Calculated properties

According to r2SCAN, orthorhombic Nb2WMoS8 in #25 (remark: doubtful: the average over energy may be far from the value at the Fermi level itself, and can even change the other way) has a D(E) averaged from about 0.4 eV below to about 0.4 eV above E_F of 0.413 states/eV per atom.
According to r2SCAN, orthorhombic KNiSnO4 in #62 has a magnetic moment per atom of 0.00 μ_B/atom.
According to PBE, monoclinic InGa2Al2As5 in #8 (-2% uniaxial strain parallel to [010]) has a directionally averaged hole effective mass (harmonic mean) of 0.102 m_e, an energy difference ΔE with respect to the unstrained lattice of 3.125 meV per atom and a tension-positive uniaxial stress of -1.999 GPa.
According to PBE+D3(BJ), monoclinic Ta2Ti2S5Se3 in #6 has a calculated energy gap of 0.00 eV.
At the PBEsol level, tetragonal Hf2N in #136 ((001) plane strained biaxially by +2%) shows a strain along the (001) plane normal of -0.990 %.
According to CHGNet 0.3.0 (machine-learned potential), rhombohedral MgSO in #160 ((0001) plane strained biaxially by -0.8%) has an atomic volume of 14.1 Å³/atom.
When MnSe (Fm-3m) is measured, the formation enthalpy is -154.81 kJ/mol, or -0.80224 eV/atom. At the MACE-MPA-0 (machine-learned potential) level, zincblende MnSe in #216 (remark: not the ground state) shows a ΔE_f of -0.41 eV per atom.
According to PBEsol, monoclinic HfZrO4 in #4 has a mean distance d_avg of the 7 nearest atoms from the Zr site of 2.155 angstrom.